Calculated properties

Within r2SCAN meta-GGA, a (101)-oriented surface of ThCr2Si2-type BaZn2P2 (terminated by P over Zn) is found to have an outward relaxation of surface P atoms relative to the slab center of -0.03 angstrom. Within r2SCAN meta-GGA, a (001)-oriented surface of orthorhombic YMnSe3 (space group Pnma) (terminated by Se over Y) is found to have a Mn magnetic moment (topmost sites, within atomic spheres) of 4.35 Bohr magnetons. A (10-11)-oriented surface of rhombohedral MgHf2Rh4Zn (space group R-3m) (terminated by half a plane of Mg over Rh) was studied in r2SCAN meta-GGA, where its outward relaxation of surface Mg atoms relative to the slab center equals 0.09 angstrom. Within r2SCAN on a learned potential's paths, Al migration by the interstitial mechanism in Y5Al3C4 (space group P4/mbm) (path: the easiest that leads in all three directions) is found to have a 3D migration barrier of 1.77 eV.